cubic Ag (metallic silver) (Fm-3m), self-supporting film (orientation (111), thickness 1.19 nm), 5 atomic planes, ordered array of 6.9 F adatoms per nm² on the upper surface, at 300 K, current flow in the [10-1] direction, resolved by projecting onto atom-centered spheres
functional: DFT-r2SCAN
ballistic conductance fraction on the F adatoms: 3.1 %
ballistic conductance projected onto layer 1 from the top, normalized to the total: 14.5 %
ballistic conductance projected onto layer 2 from the top, normalized to the total: 19.7 %
ballistic conductance projected onto layer 3 from the top, normalized to the total: 21.2 %
ballistic conductance projected onto layer 4 from the top, normalized to the total: 21.1 %
ballistic conductance projected onto layer 5 from the top, normalized to the total: 20.4 %

TaSi2 (P6222), free-standing 1.75 nm thick (0001) film, 8 atomic layers, 300 K, current along [11-20], by projection on atomic spheres
functional: DFT-r2SCAN
ballistic conductance projected onto layer 1 from the top (Ta + Si), normalized to the total: 24.5 %
ballistic conductance projected onto layer 2 from the top (Ta + Si), normalized to the total: 12.4 %
ballistic conductance projected onto layer 3 from the top (Ta + Si), normalized to the total: 8.2 %
ballistic conductance projected onto layer 4 from the top (Ta + Si), normalized to the total: 5.7 %
ballistic conductance projected onto layer 5 from the top (Ta + Si), normalized to the total: 7.9 %
ballistic conductance projected onto layer 6 from the top (Ta + Si), normalized to the total: 7.5 %

orthorhombic TiSi2 (titanium disilicide) (Fddd), self-supporting film (orientation (010), thickness 1.24 nm), a < b < c setting, 18 atomic layers, Si-terminated on both faces with the cut 0.72 Å above the next Ti layer, ordered F adlayer of 4.9 atoms/nm² on the top face, 300 K, current along [100], projected onto atomic spheres
functional: DFT-r2SCAN
ballistic conductance projected onto layer 6 from the top (Si), normalised to the total: 1.5 %
ballistic conductance projected onto layer 7 from the top (Si), normalised to the total: 1.1 %
ballistic conductance projected onto layer 8 from the top (Ti), normalised to the total: 11.0 %
ballistic conductance projected onto layer 9 from the top (Si), normalised to the total: 1.4 %
ballistic conductance projected onto layer 10 from the top (Si), normalised to the total: 1.3 %
ballistic conductance projected onto layer 11 from the top (Ti), normalised to the total: 13.3 %

orthorhombic Cu3Al (Pmmn), self-supporting film (orientation (010), thickness 0.64 nm), with the a axis shorter than b, 5 atomic layers, both faces Al/Cu-terminated, 300 K, current along [100], by projection on atomic spheres
functional: DFT-r2SCAN
ballistic conductance projected onto layer 1 from the top (Al + Cu), normalized to the total: 17.6 %
ballistic conductance projected onto layer 2 from the top (Cu), normalised to the total: 24.7 %
ballistic conductance projected onto layer 3 from the top (Al + Cu), normalized to the total: 15.5 %

orthorhombic HfSi2 (hafnium disilicide) (Cmcm), self-supporting film (orientation (110), thickness 1.89 nm), atomic layers: 32, termination: Si on both faces, as-cut spacing to next Si layer: 0.38 Å, temperature: 300 K, transport direction: [001], projection: atomic spheres
functional: DFT-r2SCAN
ballistic conductance projected onto layer 13 from the top (Si), normalised to the total: 1.0 %
ballistic conductance projected onto layer 14 from the top (Si), normalised to the total: 1.1 %
ballistic conductance projected onto layer 15 from the top (Si), normalised to the total: 1.0 %
ballistic conductance projected onto layer 16 from the top (Hf), normalised to the total: 4.9 %

trigonal Cu2Al3 (P-3m1), self-supporting film (orientation (0001), thickness 2.99 nm), 30 atomic layers thick, Al surface and Cu subsurface layers 0.95 Å apart on each side before relaxation, [11-20] transport at 300 K, resolved by projection onto atom-centered spheres
functional: DFT-r2SCAN
remark: magnetic here, unlike the bulk, perhaps spuriously; another spin state competes
ballistic conductance projected onto layer 7 from the top (Cu), normalised to the total: 5.1 %
ballistic conductance projected onto layer 8 from the top (Al), normalised to the total: 1.5 %
ballistic conductance projected onto layer 9 from the top (Cu), normalised to the total: 4.8 %
ballistic conductance projected onto layer 10 from the top (Al), normalised to the total: 1.8 %
ballistic conductance projected onto layer 11 from the top (Al), normalised to the total: 1.8 %
ballistic conductance projected onto layer 12 from the top (Cu), normalised to the total: 4.7 %

tetragonal TiAl (titanium monoaluminide) (P4/mmm), self-supporting film (orientation (111), thickness 3.01 nm), indices relative to the 4-atom cell, 13 layers, T = 300 K, current direction [1-10], partitioned by projection onto atomic spheres
functional: DFT-r2SCAN
remark: magnetic here, unlike the bulk, perhaps spuriously; functionals differ widely on its moments
ballistic conductance projected onto layer 7 from the top (Al + Ti), normalized to the total: 8.7 %

cubic CoSi (cobalt monosilicide) (P2_13), self-supporting film (orientation (110), thickness 0.62 nm), 12-layer slab, both surfaces Si-terminated, cut 0.58 Å above the underlying Co/Si layer, 3.7 F atoms/nm² ordered on the upper surface only, T = 300 K, transport along [001], atomic-sphere projection
functional: DFT-r2SCAN
remark: magnetic here, unlike the bulk, perhaps spuriously; functionals differ widely on its moments; very sensitive to the Fermi level
ballistic conductance fraction on the F adatoms: 0.6 %
ballistic conductance projected onto layer 1 from the top (Si), normalised to the total: 1.0 %
ballistic conductance projected onto layer 2 from the top (Co + Si), normalized to the total: 11.7 %
ballistic conductance projected onto layer 3 from the top (Co), normalised to the total: 21.6 %
ballistic conductance projected onto layer 4 from the top (Co), normalised to the total: 13.0 %
ballistic conductance projected onto layer 5 from the top (Co + Si), normalized to the total: 11.8 %

AuAl2 (Fm-3m), free-standing 1.73 nm thick (111) film, 15 atomic layers, both faces Al-terminated and cut 0.87 Å above the next Au layer, 300 K, current along [10-1], by projection on atomic spheres
functional: DFT-r2SCAN
ballistic conductance projected onto layer 1 from the top (Al), normalised to the total: 4.5 %
ballistic conductance projected onto layer 2 from the top (Au), normalised to the total: 13.1 %
ballistic conductance projected onto layer 3 from the top (Al), normalised to the total: 3.8 %
ballistic conductance projected onto layer 4 from the top (Al), normalised to the total: 3.7 %
ballistic conductance projected onto layer 5 from the top (Au), normalised to the total: 11.8 %
ballistic conductance projected onto layer 6 from the top (Al), normalised to the total: 3.6 %

TiSi (Pnma), free-standing 2.93 nm thick (100) film, 36 atomic layers, both faces Ti-terminated and cut 0.86 Å above the next Si layer, 300 K, current along [010], by projection on atomic spheres
functional: DFT-r2SCAN
ballistic conductance projected onto layer 1 from the top (Ti), normalised to the total: 9.0 %
ballistic conductance projected onto layer 2 from the top (Si), normalised to the total: 0.5 %
ballistic conductance projected onto layer 3 from the top (Si), normalised to the total: 0.4 %
ballistic conductance projected onto layer 4 from the top (Ti), normalised to the total: 5.4 %
ballistic conductance projected onto layer 5 from the top (Ti), normalised to the total: 4.9 %
ballistic conductance projected onto layer 6 from the top (Si), normalised to the total: 0.3 %

cubic Nb3Al (triniobium aluminide) (Pm-3n), free-standing [110] NW (diameter 0.86 nm), longitudinal transport at 300 K, one 24-atom Al6Nb18 unit per period, from projections onto atom-centered spheres
functional: DFT-r2SCAN
remark: magnetic here, unlike the bulk, perhaps spuriously; functionals differ widely on its moments
fraction of the ballistic conductance carried by undercoordinated atoms: 93.0 %

IrAl (Pm-3m), free-standing 0.43 nm thick (111) film, 5 atomic layers, both faces Al-terminated, 300 K, current along [10-1], by projection on atomic spheres
functional: DFT-r2SCAN
ballistic conductance projected onto layer 1 from the top (Al), normalised to the total: 8.8 %
ballistic conductance projected onto layer 3 from the top (Al), normalised to the total: 6.9 %

PtAl2 (Fm-3m), free-standing 2.29 nm thick (110) film, 11 atomic layers, 300 K, current along [1-10], by projection on atomic spheres
functional: DFT-r2SCAN
ballistic conductance projected onto layer 1 from the top (Al + Pt), normalized to the total: 8.9 %
ballistic conductance projected onto layer 2 from the top (Al + Pt), normalized to the total: 8.9 %
ballistic conductance projected onto layer 3 from the top (Al + Pt), normalized to the total: 8.7 %
ballistic conductance projected onto layer 4 from the top (Al + Pt), normalized to the total: 9.2 %
ballistic conductance projected onto layer 5 from the top (Al + Pt), normalized to the total: 9.6 %
ballistic conductance projected onto layer 6 from the top (Al + Pt), normalized to the total: 9.6 %